| Crystal | Space group | Case | Method | Bader atomic charge of sodium in the transition-state configuration [e] | Transition-state sodium magnetic moment [μ_B] | Relaxation volume at the saddle point [Å3] | Shortest Na–Al separation in the transition-state geometry [Å] | Shortest Na–Os separation in the transition-state geometry [Å] |
|---|---|---|---|---|---|---|---|---|
| OsAl | Pm-3m | Na diffusion by exchange with a vacancy, Al-site substitutional–vacancy pair, vacancy also on the Al site | r2SCAN meta-GGA | 0.71 | 0 | 8.3 | 2.42 | 2.66 |